Calculated properties

Calculations on AlGaZnO4 in R3m (+1.5% uniaxial strain along [11-20]) with DFT (PBE) yield an effective mass of electrons of 0.25 m0. Calculations on BaAl2TiO6 in R32 with DFT (PBEsol) yield an effective mass of electrons of 1.03 m0. Calculations on ScInAl2O6 in R3 with WC yield an effective mass of electrons of 0.40 m0. With DFT (PBE), we obtain for Li2BiNbO6 in Amm2 (remark: doubtful) an effective mass of electrons of 0.66 m0. With DFT (PBE), we obtain for ZrTiS4 in P-4m2 (remark: doubtful: the gap is so narrow that the bands may be inverted) an effective mass of electrons of 0.13 m0. Calculations on SrPbTi2O6 in I-42m (+1% biaxial strain in the (001) plane, other dimensions held) with DFT (PBE) (remark: doubtful) yield an effective mass of electrons of 0.62 m0. Calculations on LaHfNO2 in Pmma (on the lattice of LaTiNO2) with mBJ yield an effective mass of electrons of 1.32 m0. Calculations on KScZr2O6 in Pmm2 (at 12 GPa) with vdW-DF2 yield an effective mass of electrons of 0.95 m0.